Simulation summary

Calculations on NiAs-type aluminum phosphide (at p = 2 GPa) with GFN1-xTB (tight binding) yield an average volume per atom of 17.2 Å³/atom.
With GGA-PBEsol, we obtain for ordered Cd0.4Zn0.6Te [R3m, No. 160] an average volume per atom of 30.4 Å³/atom.
Calculations on Ba2Ta2Se2OF2 [I4/mmm, No. 139] with GGA-PBEsol yield an average volume per atom of 18.9 Å³/atom.
Calculations on YZrGe [P4/nmm, No. 129] with HSE yield an average volume per atom of 23.2 Å³/atom.
With r2SCAN+D3(BJ)-ATM, we obtain for Hg3S2Se [P6_3mc, No. 186] an average volume per atom of 26.9 Å³/atom.
Calculations on CaHg2Sb2 [P-3m1, No. 164] with PET-OMAD-S (machine-learned potential) yield an average volume per atom of 28.1 Å³/atom.
Calculations on MgZn5 [P-62m, No. 189] with GGA-PBEsol yield an average volume per atom of 15.4 Å³/atom.
Calculations on SnPb5Si4Ge2 [Cm, No. 8] with GGA-PBEsol yield an average volume per atom of 29.5 Å³/atom.
Calculations on Ge4S2SeTe [Cm, No. 8] (at p = 2 GPa) with MACE-MPA-0 (machine-learned potential) yield an average volume per atom of 22.3 Å³/atom.
Calculations on Tl2Ga2S3Te [P3m1, No. 156] (at p = 0.5 GPa) with MACE-MPA-0+D3(BJ) (machine-learned potential) yield an average volume per atom of 26.8 Å³/atom.
Calculations on HfSeH2 [Pmn2_1, No. 31] with GGA-PBEsol yield an average volume per atom of 11.6 Å³/atom.
Calculations on KNa2Au3SbP [R3m, No. 160] with BEEF-vdW yield an average volume per atom of 26.3 Å³/atom.